compound	case	functional	remark	quadrupole coupling C_Q of ⁶⁷Zn [MHz]	field-gradient asymmetry η
amorphous phase of InGaZnO4 (270 K/ps quench)	Zn atom (bonded to 4 O; 3.81 Å from the defect) at an O vacancy holding two H (charge +2; as one H on metal and a hydroxyl; the missing O was bonded to 1 In, 1 Ga and 2 Zn; nearest metals Ga at 1.8 Å, In at 2.1 Å, Zn at 2.4 Å, Zn at 2.5 Å and In at 3.5 Å)	DFT (r2SCAN)	such values missed their lab check; a learned potential made the glass	26.2	0.54